First-principles data

We ran PET-MAD-S 1.6 (machine-learned potential) on Ta2Nb2WC5 (space group R-3m) and found that its K0 is 255 GPa.
We ran PET-OMat-S (machine-learned potential) on ordered AlP₀.₄As₀.₆ (space group R3m, no. 160) and found that its K0 is 73 GPa.
We ran DFT-PBE on S (sulphur) (space group P3₁21, no. 152) and found that its K0 is 6 GPa. When S (Fddd) is measured, the bulk modulus is 7.8 GPa (298 K).
When Pd₂MgNiO₄ (space group C2/m, no. 12) is calculated with PET-OMat-S (machine-learned potential), the K0 is 126 GPa.